Simulation summary

Compound & Symmetry & Case & Method & Remark & Highest phonon wavenumber at q = 0 (without LO–TO splitting) [cm^-1] \\
\hline
AuInTe$_2$ & P1, #1 & (001) plane strained biaxially by -0.8% & DFT (PBEsol) & without LO-TO splitting & 182 \\